DFT results

r²SCAN+rVV10 predicts that a freestanding (110)-oriented monoclinic ZrO2 (P21/c) thin film with a thickness of 8 cation layers (2 O replaced by 2 F apiece on each surface per 39 Å² cell) (remark: not checked against measurements) has a deviation of the cation interplanar spacing d_1,2 from its bulk value (planes indexed from the surface, averaged over the two film surfaces) of 3.9 %, a deviation of the cation interplanar spacing d_2,3 from its bulk value (planes indexed from the surface, averaged over the two film surfaces) of -2.3 %, a deviation of the cation interplanar spacing d_3,4 from its bulk value (planes indexed from the surface, averaged over the two film surfaces) of 2.1 % and a deviation of the cation interplanar spacing d_4,5 from its bulk value (planes indexed from the surface, averaged over the two film surfaces) of -1.1 %.

r²SCAN+rVV10 predicts that a freestanding HfO2 membrane with (001) faces and 12 cation layers, derived from the polar oIII polymorph (Pca2_1) (Ps along c, 1 × (F⁻ adsorbed on the + face, F replacing O on the − face) per cell of area 26 Å²) (remark: not checked against measurements) has an interlayer relaxation between cation layers 1 and 2 relative to the bulk (numbered from the positive polar surface) of -5.5 %, an interlayer relaxation between cation layers 2 and 3 relative to the bulk (numbered from the positive polar surface) of -0.8 %, an interlayer relaxation between cation layers 3 and 4 relative to the bulk (numbered from the positive polar surface) of -0.5 %, an interlayer relaxation between cation layers 4 and 5 relative to the bulk (numbered from the positive polar surface) of -0.2 %, an interlayer relaxation between cation layers 5 and 6 relative to the bulk (numbered from the positive polar surface) of -0.2 % and an interlayer relaxation between cation layers 6 and 7 relative to the bulk (numbered from the positive polar surface) of -0.1 %.

r²SCAN+rVV10 gives a freestanding Hf0.5Zr0.5O2 membrane with (010) faces and 4 cation layers, derived from the polar oIII polymorph (Pca2_1) (polarization along c, alternating Hf and Zr planes, 2 O per 27 Å² cell on each surface replaced by 2 F each) (remark: not checked against measurements; it may have no barrier to the lower form; only metastable) a Δd_1,2/d_bulk (cation layers counted from the higher-vacuum-level face) of -0.8 %, a Δd_2,3/d_bulk (cation layers counted from the higher-vacuum-level face) of -1.1 % and a Δd_3,4/d_bulk (cation layers counted from the higher-vacuum-level face) of 8.7 %.